Formula	Case	Theory	Remark	Bond-parallel Cartesian force constant k_∥ between the two bonded atoms [eV/Å²]	Contribution of the assigned motion to the band [%]
AlN(10-10), with one NH2 on each top Al and one H on each top N	band of the Al-N stretch of NH2 bonded to Al (mixed with the motion of the slab's own bonds; one mode per cell) at the reacting site after the step N-H* + HfCl4 → N-HfCl3* + HCl, 0.9 nm² cell	r2SCAN+rVV10	noisy force constants; the product may have lower forms	16.1	73